Computed values

When KNiO2 in C2/m, No. 12 is calculated with r²SCAN+U, the overpotential for water oxidation to O₂ is 0.94 V, the ΔG_O* − ΔG_OH* is 2.17 eV, the Gibbs free energy of OH adsorption is 0.80 eV and the abs(ΔG_O* − ΔG_OH* − 1.6 eV) is 0.57 eV. We ran DFT (r2SCAN) on NiCoO2 in R-3m and found that its overpotential for water oxidation to O₂ is 0.40 V, its ΔG_O* − ΔG_OH* is 1.38 eV and its Gibbs free energy of OH adsorption is 0.88 eV. When O9PtSr3Ti2 in C2/m, No. 12 is calculated with DFT (r2SCAN), the overpotential for water oxidation to O₂ is 0.54 V, the ΔG_O* − ΔG_OH* is 1.77 eV, the Gibbs free energy of OH adsorption is 0.38 eV and the abs(ΔG_O* − ΔG_OH* − 1.6 eV) is 0.17 eV. We ran r²SCAN+U on murdochite-type MnNi6O8 and found that its overpotential for water oxidation to O₂ is 0.79 V, its ΔG_O* − ΔG_OH* is 2.02 eV and its Gibbs free energy of OH adsorption is 2.00 eV. When double perovskite O6RuSr2Y (face: (1 1 0)) is calculated with DFT (r2SCAN), the overpotential for water oxidation to O₂ is 0.59 V, the ΔG_O* − ΔG_OH* is 1.82 eV and the Gibbs free energy of OH adsorption is -0.05 eV. When Mg2MnNiO4 in P4/mmm, No. 123 (u: Mn 0) is calculated with r²SCAN+U with 0 eV on Mn, the overpotential for water oxidation to O₂ is 0.33 V, the ΔG_O* − ΔG_OH* is 1.56 eV and the Gibbs free energy of OH adsorption is 0.37 eV. When CoNi3O4 in Pm-3m, No. 221 is calculated with r²SCAN+U, the overpotential for water oxidation to O₂ is 0.55 V, the ΔG_O* − ΔG_OH* is 1.78 eV, the Gibbs free energy of OH adsorption is 1.34 eV and the abs(ΔG_O* − ΔG_OH* − 1.6 eV) is 0.18 eV. When Ba6Mg2MnHfMo2O18 in I4/mmm is calculated with r²SCAN+U, the overpotential for water oxidation to O₂ is 0.63 V, the ΔG_O* − ΔG_OH* is 1.76 eV, the Gibbs free energy of OH adsorption is 1.68 eV and the abs(ΔG_O* − ΔG_OH* − 1.6 eV) is 0.16 eV. When Ba6CaNi2W3O18 in P-3m1 is calculated with DFT (r2SCAN), the overpotential for water oxidation to O₂ is 0.42 V, the ΔG_O* − ΔG_OH* is 1.65 eV, the Gibbs free energy of OH adsorption is 0.67 eV and the abs(ΔG_O* − ΔG_OH* − 1.6 eV) is 0.05 eV. When Ba6MgNi2O18W3 in I4/mmm, No. 139 is calculated with DFT (r2SCAN), the overpotential for water oxidation to O₂ is 0.54 V, the ΔG_O* − ΔG_OH* is 1.77 eV, the Gibbs free energy of OH adsorption is 0.63 eV and the abs(ΔG_O* − ΔG_OH* − 1.6 eV) is 0.17 eV. We ran DFT (r2SCAN) on CaGeMn2Na2O12V2 in I41/acd, No. 142 and found that its overpotential for water oxidation to O₂ is 0.62 V, its ΔG_O* − ΔG_OH* is 1.42 eV, its Gibbs free energy of OH adsorption is 0.59 eV and its abs(ΔG_O* − ΔG_OH* − 1.6 eV) is 0.18 eV. When Cm3NbO7 in C2221, No. 20 is calculated with DFT (r2SCAN), the overpotential for water oxidation to O₂ is 0.53 V, the ΔG_O* − ΔG_OH* is 1.76 eV, the Gibbs free energy of OH adsorption is 0.64 eV and the abs(ΔG_O* − ΔG_OH* − 1.6 eV) is 0.16 eV. When spinel MnFe2O4 in Fd-3m is calculated with r²SCAN+U, the overpotential for water oxidation to O₂ is 0.63 V, the ΔG_O* − ΔG_OH* is 1.57 eV and the Gibbs free energy of OH adsorption is 1.86 eV. We ran r²SCAN+U with 0 eV on Cr and 0 eV on V on CrVO3 in R-3 (u: Cr 0 V 0) and found that its overpotential for water oxidation to O₂ is 0.86 V, its ΔG_O* − ΔG_OH* is 0.96 eV and its Gibbs free energy of OH adsorption is -0.05 eV. When MnO3V in P-1, No. 2 is calculated with DFT (r2SCAN), the overpotential for water oxidation to O₂ is 0.59 V, the ΔG_O* − ΔG_OH* is 1.52 eV and the Gibbs free energy of OH adsorption is 0.12 eV.